Calculated properties

We ran r2SCAN+rVV10 on CsAlTe₂ (space group C2/c) and found that its electron mass (normal to the ab plane) is 0.44 m_e, its electron mass (along a) is 0.71 m_e and its electron mass (along b) is 2.1 m_e.
When Cs₆AlSb₃ (space group P2₁/m) is calculated with r2SCAN+rVV10, the electron mass (at 15° from the normal to the bc plane) is 0.39 m_e, the electron mass (at 15° from c) is 0.51 m_e and the electron mass (along b) is 1.1 m_e.
We ran r2SCAN+rVV10 on BaSrZnTe₃ (space group Pnma) and found that its electron mass (along b) is 0.19 m_e, its electron mass (along a) is 0.81 m_e and its electron mass (along c) is 1.4 m_e.
We ran DFT (r2SCAN) on LiYb₂OsO₆ (space group P2₁/c) and found that its electron mass (along b) is 5.2 m_e.
We ran r2SCAN+rVV10 on Ac₂SnAt₂ (space group R3̄m) and found that its electron mass (in the ab plane) is 0.28 m_e and its electron mass (along c) is 23 m_e.
When SrInAlTe₄ (space group P4/nbm) is calculated with r2SCAN+rVV10, the electron mass (in the ab plane) is 0.36 m_e and the electron mass (along c) is 0.15 m_e.
We ran r2SCAN+rVV10 on C8H14O4 (space group P1) and found that its electron mass (at 4° from the normal to the ac plane) is 5.6 m_e, its electron mass (along a) is 6.0 m_e and its electron mass (at 5° from c) is 25 m_e.
We ran r2SCAN+rVV10 on C₃₆H₃₈N₄O₂ (space group C2) and found that its electron mass (along a) is 1.8 m_e, its electron mass (along b) is 4.4 m_e and its electron mass (normal to the ab plane) is 21 m_e.
When FrNa₂NbSe₄ (space group I4̄2m) is calculated with r2SCAN+rVV10, the electron mass (in the ab plane) is 1.2 m_e and the electron mass (along c) is 0.85 m_e.
When K₂NaTiF₆ (space group Immm) is calculated with r2SCAN+U, the electron mass (along a) is 16 m_e and the electron mass (along b) is 22 m_e.
When Ca₄NF₅ (space group Immm) is calculated with DFT (r2SCAN), the electron mass (along a) is 0.51 m_e, the electron mass (along b) is 0.60 m_e and the electron mass (along c) is 0.61 m_e.
When CeV₃(BO₃)₄ (space group R32) is calculated with r2SCAN+U, the electron mass (in the ab plane) is 46 m_e and the electron mass (along c) is 25 m_e.
When Rb₂PdBr₄ (space group P4/mmm) is calculated with r2SCAN+rVV10, the electron mass (in the ab plane) is 0.62 m_e and the electron mass (along c) is 8.7 m_e.
We ran r2SCAN+U on Li₂NiW₂O₈ (space group P1̄) and found that its electron mass (at 11° from [101]) is 3.5 m_e, its electron mass (at 28° from the normal to the bc plane) is 7.9 m_e and its electron mass (at 20° from the normal to the ac plane) is 9.8 m_e.
We ran r2SCAN+rVV10 on NaUSn₂S₆ (space group R3) and found that its electron mass (in the ab plane) is 2.0 m_e and its electron mass (along c) is 2.5 m_e.
We ran r2SCAN+U on Li4TiMoO6 (space group C2) and found that its electron mass (at 5° from [101]) is 1.8 m_e, its electron mass (along b) is 2.5 m_e and its electron mass (at 6° from [10−1]) is 6.9 m_e.